Computed values

When Sc1 Si1 (Cmcm) (Si excess of 0.2 at.%) is calculated with PBEsol + transition-state theory with r2SCAN vibrations (remark: the same calculation in r2SCAN missed its lab check on diffusion in compounds; a lower path may exist), the Arrhenius activation energy of the a-axis net-transport diffusion coefficient (not the tracer one) of Sc at 300 °C is 2.51 eV, the log10 of the mass-transport (non-tracer) diffusion coefficient of Sc along the a axis in cm²/s at 100 °C is -39.3, the log10 of the mass-transport (non-tracer) diffusion coefficient of Sc along the a axis in cm²/s at 300 °C is -27.5 and the log10 of the mass-transport (non-tracer) diffusion coefficient of Sc along the a axis in cm²/s at 400 °C is -24.2.